{"compound": "I4mm Pb2ZrTiO6(110) [perovskite (100)]/Fm-3m NaCl(110) heterojunction", "method": "r2SCAN+rVV10 with HSE06 band edges", "remark": "this method missed its lab check", "conduction band step from NaCl to Pb2ZrTiO6 [eV]": -2.03}
{"compound": "Fm-3m PbS(111)/R3m MoS2(0001) heterojunction", "method": "r2SCAN+rVV10 with HSE06 band edges", "remark": "this method missed its lab check", "conduction band step from MoS2 to PbS [eV]": 0.02}